RPBE run on TaNi3Pt4 (I4/mmm), (114) surface finished: E_ad of H using RPBE = -0.36 eV, E_ad of S using RPBE = -1.70 eV, DFT-RPBE ΔΔE_ads(H − S) = 1.35 eV
RPBE run on SrPd2Zn3 (Cmcm), (100) slab finished: E_ad of H using RPBE = -0.01 eV
RPBE run on Co2PdS4 (Fd-3m) (remark: −0.28 eV on another face) finished: E_ad of H using RPBE = 0.04 eV
RPBE run on TiGeSi (Cmcm), (010) slab finished: E_ad of H using RPBE = 0.13 eV, ΔE_ads(OH) at the RPBE level = 0.014 eV, RPBE-calculated ΔE_ads(H) − ΔE_ads(OH) = 0.12 eV
RPBE run on Zr6O2N (P-31m), (0001) slab, slab: large finished: E_ad of H using RPBE = -0.804 eV
RPBE run on Pd3Pt4 (Immm), (017) slab finished: E_ad of H using RPBE = -0.42 eV
RPBE run on CrFe11Si4 (R-3m), (11-20) slab finished: E_ad of H using RPBE = -0.73 eV, ΔE_ads(CH3) at the RPBE level = 0.18 eV, RPBE-calculated ΔE_ads(H) − ΔE_ads(CH3) = -0.91 eV
RPBE run on Cu3AsSe4 (P-43m), (110) slab finished: E_ad of H using RPBE = -0.05 eV, E_ad of Cl using RPBE = 0.22 eV, DFT-RPBE ΔΔE_ads(H − Cl) = -0.27 eV
RPBE run on Mn3Ir (P63/mmc), (0001) slab finished: E_ad of H using RPBE = -0.50 eV, E_ad of S using RPBE = -1.901 eV, DFT-RPBE ΔΔE_ads(H − S) = 1.40 eV
RPBE run on RuO2 (P42/mnm), (110) surface finished: E_ad of H using RPBE = -1.01 eV
RPBE run on Pt2Mo-type MoNi2 (Immm), (013) slab, slab: large finished: E_ad of H using RPBE = -0.71 eV, E_ad of S using RPBE = -2.481 eV, DFT-RPBE ΔΔE_ads(H − S) = 1.78 eV
RPBE run on AlB2-type NbB2, (10-11) slab finished: E_ad of H using RPBE = -0.19 eV, ΔE_ads(OH) at the RPBE level = -0.28 eV, RPBE-calculated ΔE_ads(H) − ΔE_ads(OH) = 0.09 eV
RPBE run on AgAl3As2Te2 (C2), (10-1) slab finished: E_ad of H using RPBE = 0.47 eV
RPBE run on Cu2CdGeTeSe3 (Cm), (010) slab (remark: relaxed again to a volume 9% larger than its try's) finished: E_ad of H using RPBE = 0.60 eV
RPBE run on hexagonal Pd2Ge, (11-21) slab finished: E_ad of H using RPBE = -0.28 eV
RPBE run on TbRhPb (P-62m), (11-21) surface finished: E_ad of H using RPBE = -0.373 eV, ΔE_ads(CO) at the RPBE level = -1.55 eV, RPBE-calculated ΔE_ads(H) − ΔE_ads(CO) = 1.17 eV